At the LAK level, cubic Laves phase Al2Y (r2SCAN structure) shows a ballistic conductance per unit area across the (001) plane of 0.406 ×10¹⁵ S/m², a ballistic conductance per unit area across the (110) plane of 0.414 ×10¹⁵ S/m² and a ballistic conductance per unit area across the (111) plane of 0.410 ×10¹⁵ S/m². According to transition-state theory on r²SCAN+rVV10, the reaction Si-O + H2O → Si-OH + H-O of one molecule with one Si-O bond in porous organosilicate glass (SiCOH) with a CH3:Si ratio of 2:3 (Si27C18O45H54 model) (at one 1.63 Å bond picked as typical, with the attacked Si bonded to 3 O and 1 C, and the leaving O to 2 Si at an angle of 134° to the bond) (remark: not checked against measurements; the glass is a bond-switching model; no tunnelling or back reaction) has a log₁₀ A (pre-exponential factor A in s⁻¹, with zero-point correction, 25 °C) of 12.5, a log10 of the rate constant in s⁻¹ from the pre-reaction complex at 400 °C of -0.8, a lg r at 400 °C (reaction frequency r per bond in s⁻¹, gas uptake equilibrated at 1 bar) of -4.6, a log₁₀ A (pre-exponential factor A in s⁻¹, with zero-point correction, 400 °C) of 11.7, a log10 of the rate constant in s⁻¹ from the pre-reaction complex at 900 °C of 4.3 and a lg r at 900 °C (reaction frequency r per bond in s⁻¹, gas uptake equilibrated at 1 bar) of -0.3. According to ωB97M-V/SMD//B3LYP-D4 with 12 explicit outer waters, the aqueous equilibrium [SnCl4(H2O)2] + Cl⁻ ⇌ [SnCl5(H2O)]⁻ + H2O (remark: this method missed its lab check; the method's mean absolute error on like measurements is 1.8 log units) has a log10 of the stability constant at 25 °C of -3.7 and a standard reaction free energy ΔG° at 25 °C of 20.9 kJ/mol. At the scalar-relativistic ωB97M-V level, an isolated pair of neutral Zn and Pb atoms (lowest electronic state found, head-on collision, by centre-of-mass energy) (remark: not checked against measurements; lacks spin-orbit coupling, which matters here) shows a distance of closest approach at 1 eV of 2.119 Å, a distance of closest approach at 3 eV of 1.940 Å, a distance of closest approach at 10 eV of 1.687 Å, a distance of closest approach at 30 eV of 1.434 Å and a distance of closest approach at 100 eV of 1.161 Å. According to LAK on r²SCAN geometries, an O atom (bonded to 3 Ga; to 1 In and 3 Ga without the defect; 3.89 Å from the defect) at interstitial H (charge -1; as a hydroxyl; nearest metals Ga at 2.3 Å, Ga at 2.5 Å, In at 2.7 Å, Ga at 2.9 Å and In at 3.1 Å) in amorphous In-Ga oxide (In:Ga = 1:2) (remark: such values missed their lab check; a learned potential made the glass; metals trap two of the electrons, and in HSE06 such forms are almost never as stable as charge +1) has a ¹⁷O C_Q of 5.70 MHz. According to r2SCAN, an In atom (bonded to 5 O; 2.90 Å from the defect) at an O vacancy holding two H (charge +2; as one H on metal and a hydroxyl; the missing O was bonded to 4 In; nearest metals In at 2.1 Å, In at 2.2 Å, In at 2.3 Å, In at 2.7 Å and In at 3.6 Å) in amorphous In-Ga-Zn oxide (In:Ga:Zn = 4:1:1) (remark: not checked against measurements; a learned potential made the glass; includes a lasting rearrangement of the glass; without the cell's charged background, about 0.2 eV higher per unit of positive charge; with the core hole its sign may differ) has an initial-state chemical shift of the In 1s binding energy from its mean in the defect-free film of 0.12 eV and a defect-induced initial-state shift in the In 1s binding energy of the same atom of -0.02 eV. At the transition-state theory on HSE06-D3(BJ)//r²SCAN+rVV10 level, Mo(C6H6)2 adsorbed on Cu2O(100) with 5.6 bridging OH per nm² (a model of copper's native oxide) (1.43 nm² cell, gas at 10 Pa) (remark: not checked against measurements; a structure isn't fully relaxed) shows a log10 of the equilibrium site occupancy (fraction of sites) by the intact molecule at 250 °C, neglecting reactions of -3.3. At the HSE06 level, a B–Fe defect pair (B_Si–Fe_i) in Si-I (charge 0, spin 3/2, about C3v symmetry, nucleus: Fe with 1 B at 2.26 Å and 9 Si at 2.40 to 2.81 Å, part of the defect and with the most spin) (remark: transition-metal guests' couplings missed their lab check; the orbital term is left out, and may be large) shows a ⁵⁷Fe Fermi contact coupling of -14.9 MHz and a ⁵⁷Fe dipolar hyperfine parameter A_dip (A∥ = A_iso + 2A_dip) of 2.65 MHz. At the HSE06 level, Sc on Si's site in α-quartz SiO2 (space group P3221) (charge 0, spin 1/2, about C1 symmetry, nucleus: Si with 4 O at 1.59 to 1.63 Å, 4.18 Å from the atom with the most spin) (remark: HSE06, which gave the structure, may spread the hole too far; the isotropic part lacks core polarization) shows an isotropic ²⁹Si hyperfine parameter A_iso of 3.77 MHz and an axial component b of the ²⁹Si hyperfine tensor (A∥ = a + 2b) of -0.38 MHz. At the RPBE//rev-vdW-DF2 level, the CCCO/Cu(111) adsorption system (remark: the same calculation in rev-vdW-DF2 missed its lab check) shows a formation energy relative to CH4(g), H2O(g) and H2(g) of 7.01 eV. At the CCSD(T)//ωB97X-D3(BJ) level, gaseous CoI(CO) (name: carbonyliodocobalt) (remark: not checked against measurements; a ground state's spin is unsure) shows an adiabatic ionization energy of 8.55 eV. At the HSE06 on r²SCAN geometries level, a Zn atom (neighbours O at 1.92, 1.92, 1.95 and 2.11 Å; H at 1.70 Å; nearest metal Ga at 2.74 Å; 1.7 Å from the defect) at interstitial H (charge 0; as H on metal; nearest metals Zn at 1.7 Å, Ga at 2.4 Å, Zn at 2.5 Å, Ga at 2.8 Å and In at 3.0 Å) in a-InGaZnO4 obtained at a quenching rate of 270 K ps⁻¹ (remark: a learned potential made the glass; the structure isn't a minimum in HSE06; this form is never the stable one in HSE06) shows a s-like net spin within the atom's PAW radius of -0.009 electrons, a p contribution to the atom's net spin in its projector augmented-wave (PAW) sphere of 0.004 electrons and a nd↑ − nd↓ in the atom's PAW sphere of 0.073 electrons. According to transition-state theory on rev-vdW-DF2//r²SCAN+rVV10, tetrakis(dimethylamido)hafnium adsorbed on a full inhibitor layer of chlorotrimethylsilane (bound by SiMe3Cl → SiC3H9* + Cl*; 2.0 per nm²) on clean W(110) (1.48 nm² cell) (remark: not checked against measurements; the inhibitors move aside, over an unknown barrier; with estimated vibrations) has an Arrhenius Ea for molecular desorption at 250 °C of 0.72 eV, a common logarithm of k_des in s⁻¹ for the molecularly adsorbed species leaving intact at 150 °C of 10.5 and a common logarithm of k_des in s⁻¹ for the molecularly adsorbed species leaving intact at 250 °C of 12.2. According to RPBE, Au5 cluster on Ta(110) (unreacted with the surface) (remark: the same calculation in r2SCAN+rVV10 missed its lab check) has an energy of the heaped or upright form less the flat-lying form of 1.37 eV. According to r²SCAN+rVV10, a free-standing (110) film of 6 cation layers cut from tetragonal (P42/nmc) Hf0.5Zr0.5O2 (indexed on a 3.6 × 3.6 × 5.2 Å cell, Hf and Zr in alternate planes, in-plane lattice relaxed, with areas as cut, bare) (remark: not checked against measurements) has a lower principal in-plane strain from the bulk's lattice (positive if tensile) of -2.23 %, a higher principal in-plane strain from the bulk's lattice (positive if tensile) of -0.82 % and an energy gained by relaxing the in-plane lattice of 24.5 meV per cation. At the r²SCAN ΔSCF on r²SCAN+rVV10 geometries level, a surface Al atom (bonded to 4 O, and to O of the adsorbate; 1.8 Å below the adsorbate-free surface's top heavy atom) beside reacted CF3COOH (split into C2F3O2 (on Al) and H (on O)) on a-Al2O3 (7.2 OH/nm²) (coverage 0.90 per nm²) (remark: its lab check passed, but had no case like this; one small patch, and a learned potential made the glass; the surface is metastable, as it has a lower form; its calibration, in a metal, may not carry over; other products may be lower) shows an Al 2p3/2 core-level binding energy (CLBE, from the surface's pre-adsorption vacuum level, aligned to one measured peak) of 79.70 eV.